Calculated properties

Formula & Space group & Functional & Width of the energy range where the principal components of Re ε differ in sign [eV] & Mean imaginary dielectric constant ε₂ due to interband transitions at wavelengths of 800 to 2500 nm \\
\hline
orthorhombic SrIn3Ga2 & No. 71 & r2SCAN & 0.00 & 51 \\
tetragonal Rh2PdSn & No. 123 & r2SCAN & 0.00 & 36 \\
orthorhombic La6CuAu5 & No. 71 & r2SCAN & 0.00 & 22 \\
orthorhombic Ba3AuIn & No. 69 & r2SCAN & 0.00 & 30 \\
tetragonal RuRh2Pt & No. 119 & r2SCAN & 0.00 & 95 \\
tetragonal Ag4SeF3 & No. 139 & r2SCAN & 0.30 & 2.5 \\
monoclinic Y4CAsSe2 & No. 10 & r2SCAN & 0.00 & 1.3 \\
tetragonal Mg2InAl & No. 139 & r2SCAN & 0.00 & 15 \\
ErTc2 & P63/mmc & r2SCAN & 0.00 & 65 \\
monoclinic Rb2CuTe2 & No. 12 & r²SCAN+rVV10 & 1.09 & 7.4 \\
tetragonal LaMnC & No. 129 & r²SCAN+rVV10 & 0.00 & 30 \\
tetragonal BaRhPtGe2 & No. 119 & r2SCAN & 0.00 & 24 \\
monoclinic Ni3CoTe8 & No. 12 & r²SCAN+rVV10 & 0.00 & 36 \\
rhombohedral V2RhC & No. 166 & r2SCAN & 0.00 & 50 \\
hexagonal Rh2SbTe & No. 187 & r2SCAN & 0.00 & 30 \\
tetragonal Y3InO & No. 129 & r2SCAN & 0.00 & 28 \\